Simulation summary

Ir₂FeHf₃ in No. 123 by SOGGA -> volume 16.3 Å3/atom
NiMo2Si2 in C2/m, -1% uniaxial strain along [001] by DFT-r2SCAN -> lattice parameter along the a axis 9.619 Å, lattice constant b 3.552 Å, unit-cell parameter c 8.800 Å, density 7.723 g/cc, mean nearest-neighbour distance 2.310 Å, shortest bond length from Si to its first coordination sphere 2.158 Å
V4RhPt in F-43m, +3.6% biaxial strain in the (001) plane by DFT-HSE06 -> electronic DOS in a window of about ±0.2 eV centered on the Fermi energy 0.465 states/eV per atom
HfFr₂Cl₆ in No. 164 by DFT-PBEsol -> calculated Eg (direct) 4.188 eV
carbon disulfide (CS₂) in No. 64, at p = 1 GPa by r²SCAN+D3(BJ) -> volume 23.2 Å3/atom
cesium hexafluoroosmate(V) (CsOsF₆) in No. 166 by DFT-r2SCAN -> volume 18.4 Å3/atom
FeRuTiGe in No. 216 by SCAN+rVV10 -> hole effective mass (harmonic mean over directions) 0.292 m₀, median photon energy of the optical transitions 3.060 eV
Mn₅S₆ in No. 163 by SevenNet-l3i5 (machine-learned potential) (remark: not the ground state) -> c44 24.46 GPa, Voigt-Reuss-Hill Poisson ratio ν_VRH 0.306, longitudinal sound speed in the polycrystalline material 4.834 km/s, speed of sound (shear waves, polycrystal) 2.558 km/s, Debye temperature from elastic constants 329.0 K
CuCsF₃ in No. 127 by DFT (LDA) (remark: doubtful: it includes the strain energy of another functional's geometry) -> ΔEf -2.32 eV/atom
Zr₃Se₅Te in No. 146, biaxial ε∥ = -1.5%, (0001) plane by TM (remark: doubtful: the gap is so narrow that the bands may be crossed or inverted) -> calculated Eg 0.06 eV
pyrochlore Sc2Si2O7 in Fd-3m by DFT-r2SCAN (remark: without LO-TO splitting) -> highest-frequency Γ mode without LO–TO splitting 877 1/cm
CoSr₂Ge in No. 160, keeping the Sr₂IrGe lattice by DFT-PBEsol (remark: doubtful: differences from other cells or methods may come from unequal k-meshes, smearings or other settings) -> modulus of rigidity (Hill average) 10.79 GPa, modulus of elasticity (Hill average) 27.06 GPa, c11 58.74 GPa, c12 16.44 GPa, c13 3.14 GPa, c33 23.55 GPa